{"formula": "BaPbSn4", "sg": "No. 191", "xc": "DFT (r2SCAN)", "ρ_calc [g/cm³]": 7.30, "energy above the convex hull of competing phases [meV per atom]": 40, "cohesive energy (E_coh) [eV atom⁻¹]": 3.29, "density of states at the Fermi level [per eV per atom]": 0.48}
{"formula": "Hg3Sb2F12", "sg": "No. 2", "xc": "r2SCAN+D4", "ρ_calc [g/cm³]": 6.16, "energy above the convex hull of competing phases [meV per atom]": 54}
{"formula": "RaRu2P2", "sg": "I4/mmm", "xc": "DFT (r2SCAN)", "ρ_calc [g/cm³]": 7.87, "energy above the convex hull of competing phases [meV per atom]": -236, "cohesive energy (E_coh) [eV atom⁻¹]": 5.18, "density of states at the Fermi level [per eV per atom]": 0.33}
{"formula": "Zn2NbOCl6", "sg": "C2/m", "xc": "r2SCAN+rVV10", "ρ_calc [g/cm³]": 3.37, "cohesive energy (E_coh) [eV atom⁻¹]": 3.77}
{"formula": "Ni3In2Ga", "sg": "No. 191", "xc": "DFT (r2SCAN)", "ρ_calc [g/cm³]": 8.18, "energy above the convex hull of competing phases [meV per atom]": 46, "cohesive energy (E_coh) [eV atom⁻¹]": 3.84, "density of states at the Fermi level [per eV per atom]": 0.37}
{"formula": "L12 Pt3In", "xc": "DFT (r2SCAN)", "ρ_calc [g/cm³]": 17.97, "energy above the convex hull of competing phases [meV per atom]": -38, "cohesive energy (E_coh) [eV atom⁻¹]": 5.29, "density of states at the Fermi level [per eV per atom]": 0.78, "experiment": "density = 18.33 g/cm³ (yixunite, given as specific gravity)"}
{"formula": "NaScO2", "sg": "Fd-3m", "xc": "r2SCAN+rVV10", "ρ_calc [g/cm³]": 3.65, "energy above the convex hull of competing phases [meV per atom]": 12, "cohesive energy (E_coh) [eV atom⁻¹]": 5.91}
{"formula": "K2ZnTe2", "sg": "No. 72", "xc": "r2SCAN+rVV10", "ρ_calc [g/cm³]": 3.81, "energy above the convex hull of competing phases [meV per atom]": -51, "cohesive energy (E_coh) [eV atom⁻¹]": 2.74}
{"formula": "orthorhombic perovskite SrZrO3", "sg": "No. 62", "xc": "r2SCAN+rVV10", "ρ_calc [g/cm³]": 5.47, "energy above the convex hull of competing phases [meV per atom]": -41, "cohesive energy (E_coh) [eV atom⁻¹]": 6.95, "experiment": "density = 5.48 g/cm³"}
{"formula": "Bi2GeTe4", "sg": "R-3m", "xc": "r2SCAN+rVV10", "ρ_calc [g/cm³]": 7.24, "energy above the convex hull of competing phases [meV per atom]": 23, "cohesive energy (E_coh) [eV atom⁻¹]": 2.93, "experiment": "density = 7.512 g/cm³ (trigonal, calculated from X-ray cell)"}
{"formula": "CsAgCl3", "sg": "I4/mmm", "xc": "vdW-DF3-opt2", "ρ_calc [g/cm³]": 4.27, "energy above the convex hull of competing phases [meV per atom]": -36, "density of states at the Fermi level [per eV per atom]": 0.19}
{"formula": "CdAs2O6", "sg": "P-31m", "xc": "DFT (r2SCAN)", "ρ_calc [g/cm³]": 5.97, "energy above the convex hull of competing phases [meV per atom]": -65, "cohesive energy (E_coh) [eV atom⁻¹]": 4.06}
{"formula": "CsHgScSe3", "sg": "No. 63", "xc": "DFT (r2SCAN)", "ρ_calc [g/cm³]": 5.68, "energy above the convex hull of competing phases [meV per atom]": 45, "cohesive energy (E_coh) [eV atom⁻¹]": 3.44}
{"formula": "K2Ga2As2O7", "sg": "No. 163", "xc": "r2SCAN+rVV10", "ρ_calc [g/cm³]": 3.76, "energy above the convex hull of competing phases [meV per atom]": 78, "cohesive energy (E_coh) [eV atom⁻¹]": 4.41}
{"formula": "Hg2SO4", "sg": "P2/c", "xc": "DFT (r2SCAN)", "ρ_calc [g/cm³]": 6.98, "energy above the convex hull of competing phases [meV per atom]": -78, "cohesive energy (E_coh) [eV atom⁻¹]": 3.23}
{"formula": "1T-SnSe2", "sg": "No. 164", "xc": "r2SCAN+rVV10", "ρ_calc [g/cm³]": 5.82, "cohesive energy (E_coh) [eV atom⁻¹]": 3.40, "experiment": "density = 6.01 g/cm³ (trigonal), cohesive energy = 3.03 eV per atom (heats of formation)"}
{"formula": "LuYIr2", "sg": "Fm-3m", "xc": "DFT-PBEsol", "ρ_calc [g/cm³]": 14.33, "density of states at the Fermi level [per eV per atom]": 0.38}
{"formula": "LiSr2PdH6", "sg": "P4/mmm", "xc": "DFT (r2SCAN)", "ρ_calc [g/cm³]": 4.34, "energy above the convex hull of competing phases [meV per atom]": 33, "cohesive energy (E_coh) [eV atom⁻¹]": 2.89, "density of states at the Fermi level [per eV per atom]": 0.16}
{"formula": "La3Ni4As4O2", "sg": "I4/mmm", "xc": "DFT (r2SCAN)", "ρ_calc [g/cm³]": 7.20, "energy above the convex hull of competing phases [meV per atom]": 11, "cohesive energy (E_coh) [eV atom⁻¹]": 5.26, "density of states at the Fermi level [per eV per atom]": 0.41}
{"formula": "K2NaBP2", "sg": "No. 12", "xc": "r2SCAN+rVV10", "ρ_calc [g/cm³]": 1.81, "energy above the convex hull of competing phases [meV per atom]": -7, "cohesive energy (E_coh) [eV atom⁻¹]": 3.26}
{"formula": "Ca2NiFeO6", "sg": "No. 148", "xc": "r2SCAN+U", "ρ_calc [g/cm³]": 4.63, "energy above the convex hull of competing phases [meV per atom]": 45, "density of states at the Fermi level [per eV per atom]": 0.16}
{"formula": "TlCuZnS2", "sg": "I-4m2", "xc": "r2SCAN+rVV10", "ρ_calc [g/cm³]": 6.68, "energy above the convex hull of competing phases [meV per atom]": 61, "cohesive energy (E_coh) [eV atom⁻¹]": 3.40}
{"formula": "SrGaAl", "sg": "No. 62", "xc": "DFT (r2SCAN)", "ρ_calc [g/cm³]": 4.26, "energy above the convex hull of competing phases [meV per atom]": 17, "cohesive energy (E_coh) [eV atom⁻¹]": 3.18, "density of states at the Fermi level [per eV per atom]": 0.13}
{"formula": "LaOI", "sg": "No. 129", "xc": "optB86b-vdW", "ρ_calc [g/cm³]": 5.99, "energy above the convex hull of competing phases [meV per atom]": -221}
{"formula": "Co2Ga3", "sg": "P-3m1", "xc": "DFT (r2SCAN)", "ρ_calc [g/cm³]": 8.06, "energy above the convex hull of competing phases [meV per atom]": 33, "cohesive energy (E_coh) [eV atom⁻¹]": 3.76, "density of states at the Fermi level [per eV per atom]": 0.62}
{"formula": "MgSc2O4", "sg": "R3m", "xc": "DFT (r2SCAN)", "ρ_calc [g/cm³]": 3.57, "energy above the convex hull of competing phases [meV per atom]": 63, "cohesive energy (E_coh) [eV atom⁻¹]": 6.56}
{"formula": "RbLa2CuTeS3", "sg": "No. 63", "xc": "DFT (r2SCAN)", "ρ_calc [g/cm³]": 4.62, "energy above the convex hull of competing phases [meV per atom]": 15, "cohesive energy (E_coh) [eV atom⁻¹]": 4.78}
{"formula": "Cs6W2MoO12", "sg": "No. 15", "xc": "DFT (r2SCAN)", "ρ_calc [g/cm³]": 5.17, "energy above the convex hull of competing phases [meV per atom]": 12, "cohesive energy (E_coh) [eV atom⁻¹]": 5.18}
{"formula": "Li3AuS2", "sg": "No. 132", "xc": "r2SCAN+rVV10", "ρ_calc [g/cm³]": 4.53, "energy above the convex hull of competing phases [meV per atom]": 21, "cohesive energy (E_coh) [eV atom⁻¹]": 3.61}
{"formula": "Cr4AlB4", "sg": "Immm", "xc": "DFT (r2SCAN)", "ρ_calc [g/cm³]": 5.83, "energy above the convex hull of competing phases [meV per atom]": -9, "cohesive energy (E_coh) [eV atom⁻¹]": 5.12, "density of states at the Fermi level [per eV per atom]": 0.33}
{"formula": "CaNiAsH2", "sg": "No. 71", "xc": "DFT (r2SCAN)", "ρ_calc [g/cm³]": 4.71, "energy above the convex hull of competing phases [meV per atom]": 90, "cohesive energy (E_coh) [eV atom⁻¹]": 3.38, "density of states at the Fermi level [per eV per atom]": 0.29}
{"formula": "ordered Sn0.5Ge0.5Se", "sg": "No. 160", "xc": "DFT (r2SCAN)", "ρ_calc [g/cm³]": 5.59, "cohesive energy (E_coh) [eV atom⁻¹]": 3.32}